hexagonal HfTiGe (space group P-62m, hexagonal)
functional: DFT (r2SCAN)
near-Fermi-level density of states (DOS, window half-width ≈ 0.2 eV): 0.483 states/eV per atom

trigonal RuIr (space group P-3m1, trigonal), (10-10)-oriented surface, t_film = 9.4 Å
functional: DFT (r2SCAN)
near-Fermi-level density of states (DOS, window half-width ≈ 0.2 eV): 1.286 states/eV per atom

trigonal Mg₂YAs₂ (space group P-3m1, trigonal)
functional: HSEsol
near-Fermi-level density of states (DOS, window half-width ≈ 0.2 eV): 0.279 states/eV per atom

V₃Ga₂, thin film exposing the (100) face, thickness of about 10 Å, with substitution of the outermost Ga by In
functional: DFT (r2SCAN)
near-Fermi-level density of states (DOS, window half-width ≈ 0.2 eV): 0.789 states/eV per atom